Formula & Symmetry & System & expt. & Functional & Result \\
\hline
cubic perovskite SrZrO$_{3}$ & - & - & SrZrO3 (Pnma): Poisson's ratio = 0.25 & RPBE & polycrystalline Poisson's ratio ν (Hill average) 0.243; v$_{L}$ (polycrystal) 7.103 km s⁻¹; transverse sound velocity v$_{t}$ of the polycrystalline aggregate 4.136 km s⁻¹; Debye temperature from elastic wave velocities 555.6 K \\
SnSiO$_{4}$ & C2 & - & - & GGA-PBE & heat of formation -2.04 eV atom⁻¹ \\
RbBr & Pm-3m & (001) plane strained biaxially by +2%, remaining dimensions unchanged & unstrained RbBr (Fm-3m): electronic permittivity = 2.34 (square of refractive index), refractive index = 1.56 (at 488 nm) & DFT-LDA & direction-averaged optical dielectric constant 3.101; n$_{∞}$ (orientational average) 1.761; optical birefringence (extraordinary minus ordinary) 0.000 \\
GeBiTe2 & R-3m & P2/m order with 50% unlike pairs & - & GGA-PBEsol & cell parameter a 4.544 Å; unit cell dimension c 20.52 Å; crystal density 7.847 g/cc; mean nearest-neighbour distance 3.005 Å \\